First-principles data

Q: What does r2SCAN+rVV10 give for Cu(111) on WO3(−101) (monoclinic tungsten trioxide structure) (remark: this method failed a lab check: a work of adhesion's change between two substrates)?
A: The interfacial work of separation is 0.720 J/m2, the work of adhesion (capped at twice the metal surface energy) is 0.717 J/m2 and the angle of contact is 128 degrees.

Task: estimate the r2SCAN+rVV10 result for cubic FeNi$_{3}$(111) grown on rhombohedral Sb$_{2}$TeSe$_{2}$(0001) (remark: this method failed a lab check: work of separation).
Answer: interfacial work of separation 1.31 J/m2

Q: What does r2SCAN give for titanium arsenide (TiAs) (P6$_{3}$/mmc)?
A: The lattice mismatch strain on 4H-SiC(0001) (best symmetry-preserving match) is 2.4 %, the minimum matching area on 4H-SiC(0001) within 2% lattice mismatch is 107 Å², the lattice mismatch strain on 4H-SiC(0001) (best simple match that preserves symmetry) is 15.5 % and the lattice mismatch strain on 4H-SiC(0001) (best simple match) is 15.5 %.

Task: estimate the r2SCAN+rVV10 result for Fm-3m Co(111) on I-42d CuBS2(103) (remark: this method failed a lab check: work of separation).
Answer: interfacial work of separation 1.83 J/m2

Task: estimate the r2SCAN+rVV10 with HSE06 band edges result for Amm2 BaTiO3(100) on I4/mcm SrS2(112).
Answer: valence band lineup (BaTiO$_{3}$ measured from SrS$_{2}$) -3.12 eV and conduction band lineup (BaTiO$_{3}$ measured from SrS$_{2}$) -1.98 eV

Q: What does r2SCAN+rVV10 give for hexagonal Hf$_{3}$Al$_{3}$C$_{5}$(0001) grown on orthorhombic iron diselenide (010) (remark: this method failed a lab check: work of separation)?
A: The interfacial work of separation is 2.03 J/m2.

Q: What does r2SCAN+rVV10 give for Pm-3m LaZn(110) on P63/mmc Co(0001)?
A: The interfacial work of separation is 3.05 J/m2, the shortest interatomic distance across the interface is 2.45 Å and the work function of LaZn minus that of Co is -1.90 eV.

Q: What does r2SCAN+rVV10 with HSE06 band edges give for cubic ScAuSn(110)/rhombohedral RbLuO$_{2}$(10$\bar{1}$1)?
A: The valence band lineup (ScAuSn measured from RbLuO$_{2}$) is 3.85 eV and the conduction band lineup (ScAuSn measured from RbLuO$_{2}$) is -1.16 eV.

Q: What does r2SCAN+rVV10 give for the 2D heterostructure mercuric iodide/platinum diselenide?
A: The interlayer binding energy is 10.4 meV Å⁻², the separation between the two sheets is 3.56 Å and the interface dipole barrier is -0.0230 eV.

Task: estimate the r2SCAN+rVV10 result for Ti-terminated calcium titanate (010) with an indium(101) overlayer (remark: this method failed a lab check: a work of adhesion's change between two substrates).
Answer: interfacial work of separation 0.640 J/m2, work of adhesion (capped at twice the metal surface energy) 0.637 J/m2 and angle of contact 76.5 degrees

Task: estimate the r2SCAN+rVV10 result for gallium selenide (0001) [P$\bar{6}$m2] grown on hexagonal BaAgP(0001).
Answer: interfacial work of separation 0.458 J/m2, shortest interatomic distance across the interface 3.23 Å and potential step due to the interface dipole 2.43 eV

Q: What does HSE06 + SOC give for the junction between gallium arsenide and Al$_{0.25}$Ga$_{0.75}$As$_{0.875}$Sb$_{0.125}$ on a (001) GaAs substrate?
A: The conduction band lineup (Al$_{0.25}$Ga$_{0.75}$As$_{0.875}$Sb$_{0.125}$ measured from GaAs) is 0.207 eV, the valence band lineup (GaAs measured from Al$_{0.25}$Ga$_{0.75}$As$_{0.875}$Sb$_{0.125}$) is -0.0875 eV, the calculated bandgap of GaAs is 1.30 eV and the calculated bandgap of Al$_{0.25}$Ga$_{0.75}$As$_{0.875}$Sb$_{0.125}$ is 1.42 eV.

Q: What does r2SCAN+rVV10 give for I4/mmm K2MgH4(001) on P-4m2 HgCdTe2(001) [zincblende (100)]?
A: The interfacial work of separation is 0.318 J/m2, the shortest interatomic distance across the interface is 1.80 Å and the potential step due to the interface dipole is -1.65 eV.

Q: What does r2SCAN+rVV10 give for cubic beryllium telluride (110) grown on tetragonal Sr$_{3}$Ti$_{2}$O$_{7}$(001), fit 2?
A: The interfacial work of separation is 0.294 J/m2, the shortest interatomic distance across the interface is 3.41 Å and the potential step due to the interface dipole is 0.270 eV.

Q: What does r2SCAN+rVV10 give for cubic Ni$_{3}$Ge(100) grown on cubic molybdenum(100)?
A: The interfacial work of separation is 5.09 J/m2, the shortest interatomic distance across the interface is 2.33 Å and the work function of Ni$_{3}$Ge minus that of Mo is 1.18 eV.

Task: estimate the r2SCAN+rVV10 with HSE06 band edges result for cubic cadmium sulfide (110)/rhombohedral KLaTe$_{2}$(10$\bar{1}$4).
Answer: valence band lineup (CdS measured from KLaTe$_{2}$) -0.699 eV and conduction band lineup (CdS measured from KLaTe$_{2}$) -0.548 eV

In the lab, Fe (fcc, Fm-3m) shows a saturation moment per atom of 2.5 μB (film, metastable fcc, epitaxial, high-spin, lattice constant 3.65 A).
Task: estimate the r2SCAN result for fcc Fe (Fm-3m).
Answer: total magnetic moment per atom 2.81 μ_B/atom

Task: estimate the HSE06 + SOC result for the junction between magnesium telluride and cadmium telluride on a (001) CdTe substrate.
Answer: conduction band lineup (CdTe measured from MgTe) -1.01 eV, valence band lineup (MgTe measured from CdTe) -0.663 eV, calculated bandgap of MgTe 2.93 eV and calculated bandgap of CdTe 1.27 eV

Q: What does r2SCAN+rVV10 give for 4H SiC(11-20) on P42/nmc ZrO2(001)?
A: The interfacial work of separation is 3.83 J/m2, the shortest interatomic distance across the interface is 1.67 Å and the potential step due to the interface dipole is 0.608 eV.

Q: What does r2SCAN+rVV10 give for hafnium germanide (Hf$_{5}$Ge$_{3}$) (P6$_{3}$/mcm)?
A: The r2SCAN+rVV10 work of adhesion to MgO(001) is 0.97 J/m2.

Q: What does HSE06 + SOC give for the junction between germanium and ZnSe$_{0.625}$S$_{0.375}$ on a (110) Ge substrate?
A: The valence band lineup (Ge measured from ZnSe0.625S0.375) is 1.69 eV, the calculated bandgap of Ge is 0.716 eV and the calculated bandgap of ZnSe0.625S0.375 is 2.41 eV.

Q: What does r2SCAN+rVV10 give for orthorhombic calcium zirconate (001) grown on cubic barium stannate (110), fit 2?
A: The interfacial work of separation is 3.08 J/m2, the shortest interatomic distance across the interface is 2.07 Å and the potential step due to the interface dipole is -0.431 eV.

Q: What does r2SCAN+rVV10 with HSE06 band edges give for the 2D heterostructure copper tungsten sulfide/phosphorene (remark: this method failed a lab check: barrier for holes)?
A: The valence band lineup (phosphorene measured from Cu$_{2}$WS$_{4}$) is 0.947 eV.

As measured, Cr on GaAs has a Schottky barrier for electrons of 0.82 eV (300 K, n-type, highest reported value) and a Schottky barrier for holes of 0.56 eV (single crystal, (100) face, p-type, I-V).
Task: estimate the r2SCAN with HSE06 band edges result for a chromium/gallium arsenide (110) Schottky contact (remark: this method failed a lab check: a barrier's change between two contacts on one III–V crystal; this method failed a lab check: a barrier's change between two nitrides or other such compounds on Si or Ge).
Answer: E$_{c}$ − E$_{F}$ at the interface 0.223 eV and E$_{F}$ − E$_{v}$ at the interface 1.00 eV